Simulation summary

Q: What does DFT-LDA give for Ag1 Ba4 F4 Li2 Na1 Te4 (I-42m) (remark: doubtful: it includes the strain energy of another functional's geometry)?
A: The formation energy is -2.40 eV per atom.

Q: What does HSE06 hybrid DFT give for BaTa2Se5S (Cm)?
A: The formation energy is -1.06 eV per atom.

Task: estimate the rVV10 result for Al1 Na1 P2 Se6 (C2).
Answer: formation energy -0.46 eV per atom

Task: estimate the r2SCAN+rVV10 result for VHfTaC3 (I4mm).
Answer: formation energy -0.75 eV per atom

Q: What does r2SCAN meta-GGA give for La3Ru2Cu4 (C2/m)?
A: The formation energy is -0.12 eV per atom.

Task: estimate the r2SCAN meta-GGA result for Cs1 Na2 S3 Se1 Ta1 (Cm).
Answer: formation energy -1.39 eV per atom

Task: estimate the PET-OMat-S (machine-learned potential) result for Sr2Mg2Zn3CuSi4 (Cm).
Answer: formation energy -0.25 eV per atom

Q: What does DFT-LDA give for Ir2 Ni1 O6 (P42/mnm) (remark: doubtful: it includes the strain energy of another functional's geometry)?
A: The formation energy is -1.21 eV per atom.

Q: What does HSE06 hybrid DFT give for Co1 Si2 Zr3 (Pnma) (remark: doubtful: it includes the strain energy of another functional's geometry)?
A: The formation energy is -0.75 eV per atom.

Task: estimate the OFR2 result for Sc2RuNi (Fm-3m) (remark: doubtful: it includes the strain energy of another functional's geometry).
Answer: formation energy -0.56 eV per atom

Task: estimate the r2SCAN+rVV10 result for Ga2 Hf2 W1 (P4/mbm) (remark: doubtful: it includes the strain energy of another functional's geometry).
Answer: formation energy -0.42 eV per atom

Q: What does revTPSS give for Ge2 Mg1 O12 Si2 Zn3 (P1) (remark: doubtful: it includes the strain energy of another functional's geometry)?
A: The formation energy is -2.05 eV per atom.

Measurements on RuI3 (phase not stated) find a formation enthalpy of -65.7 kJ/mol (298 K).
Q: What does r2SCAN+rVV10 give for α-ruthenium triiodide (R-3)?
A: The formation energy is -0.44 eV per atom.

Q: What does DFT (PBEsol) give for Bi3 Ga3 Zr10 (P-62m)?
A: The formation energy is -0.51 eV per atom.

Q: What does PET-MAD-S 1.6 (machine-learned potential) give for Ta3 W5 (P4/mmm)?
A: The formation energy is -0.08 eV per atom.

Q: What does PET-MAD-S 1.6 (machine-learned potential) give for Y2Pt6Si (C2/m)?
A: The formation energy is -1.13 eV per atom.

Q: What does r2SCAN+rVV10 give for an isolated sheet of Cd1 Cl6 V2 (C2/m) (1 layer thick) (remark: not the ground state)?
A: The formation energy is -1.59 eV per atom.

Task: estimate the DFT (PBEsol) result for As1 Pd1 Ru1 (F-43m).
Answer: formation energy -0.20 eV per atom

Task: estimate the DFT (PBEsol) result for Ag1 Al1 La1 Y1 (P4mm).
Answer: formation energy -0.35 eV per atom

Q: What does rev-vdW-DF2 give for Hf1 Te8 Ti1 Zr2 (P2/m) (remark: doubtful: it includes the strain energy of another functional's geometry)?
A: The formation energy is -0.82 eV per atom.

Task: estimate the r2SCAN meta-GGA result for Au1 Ba1 Ge1 In2 (I4mm).
Answer: formation energy -0.60 eV per atom

Task: estimate the WC result for As3 Be2 P1 Sn2 (C2) (remark: doubtful: it includes the strain energy of another functional's geometry).
Answer: formation energy -0.19 eV per atom

Q: What does BEEF-vdW give for Ga1 In1 Na2 Se4 (I-4) (remark: doubtful: it includes the strain energy of another functional's geometry)?
A: The formation energy is -0.85 eV per atom.

Q: What does rVV10 give for a sheet of Zr3TiSe8 (R-3m) (1 layer)?
A: The formation energy is -1.14 eV per atom.

Q: What does vdW-DF2 give for BaRuP (P4/nmm)?
A: The formation energy is -0.78 eV per atom.

Task: estimate the HSE06 hybrid DFT result for IrRhAl4 (C2/m) (remark: doubtful: it includes the strain energy of another functional's geometry).
Answer: formation energy -0.94 eV per atom

Q: What does r2SCAN+D3(BJ)-ATM+SOC give for platinum monoboride (PtB) (I4/mmm)?
A: The formation energy is -0.17 eV per atom.

Task: estimate the DFT (PBEsol) result for Cd1 Cu1 Ga1 S3 (Cm).
Answer: formation energy -0.59 eV per atom

Task: estimate the PET-OMat-S (machine-learned potential) result for Ga1 N1 Nb3 (Cmcm).
Answer: formation energy -0.70 eV per atom

Task: estimate the DFT (PBEsol) result for Pt4CoNi3Ga4 (P-1).
Answer: formation energy -0.45 eV per atom

Q: What does DFT (PBEsol) give for Pd1 Te4 Y5 (I4/m)?
A: The formation energy is -1.26 eV per atom.

Task: estimate the DFT (PBEsol) result for an isolated sheet of Pt3 S2 Se1 Te3.
Answer: formation energy -0.32 eV per atom